Simulation summary

distrontium cerium oxide (Sr₂CeO₄) (Pbam), (100) slab, thickness t = 9.1 Å
functional: sX-LDA
EA: 3.0 eV

BiInTe₃ (P2₁/m), sheet, 1 layer thick
functional: LDA
EA: 4.9 eV

InAl4P2As3 (Imm2), (100) surface, 4.0 Å film
functional: TASK
EA: 2.9 eV

HfSnS4 (C2/c), sheet, 2 layers
functional: r²SCAN+rVV10
EA: 5.6 eV